| Compound | Case | Method | Remark | Result |
|---|---|---|---|---|
| amorphous In-Zn oxide (In:Zn = 2:1) | In atom (bonded to 5 O; to 6 O without the defect; 2.10 Å from the defect) at an O vacancy with one H 3.1 Å away (charge -1; as H on metal; the missing O was bonded to 3 In; the metals nearest to the vacant site are In at 1.5 Å, In at 2.1 Å, In at 2.4 Å, Zn at 2.4 Å and In at 3.6 Å) | HSE06 on r²SCAN geometries | such values missed their lab check, which had only other elements; a learned potential made the glass; it may ionize in a larger cell; metals trap two of the electrons, and in HSE06 such forms are almost never as stable as charge +1; includes a lasting rearrangement of the glass | ¹¹⁵In NQCC (C_Q) -287 MHz |
| amorphous In2O3 | In atom (bonded to 6 O; 3.51 Å from the defect) at an O vacancy holding one H (charge +1; as H on metal; the missing O was bonded to 4 In; nearest metals In at 2.3 Å, In at 2.4 Å, In at 2.5 Å, In at 2.6 Å and In at 3.5 Å) | LAK on r²SCAN geometries | such values missed their lab check, which had only other elements; a learned potential made the glass | ¹¹⁵In NQCC (C_Q) -167 MHz |
| amorphous In-Ga oxide (In:Ga = 2:1) | In atom (with a share of the trapped electrons; neighbours O at 2.08, 2.11, 2.50 and 2.56 Å; nearest metal In at 2.97 Å; 1.64 Å from the defect) at an O vacancy (charge 0; the missing O was bonded to 4 In; nearest metals In at 1.6 Å, In at 2.2 Å, In at 2.2 Å, In at 2.6 Å and In at 3.6 Å) | LAK on r²SCAN geometries | such values missed their lab check, which had only other elements; a learned potential made the glass | ¹¹⁵In NQCC (C_Q) 395 MHz; EFG tensor asymmetry 0.40 |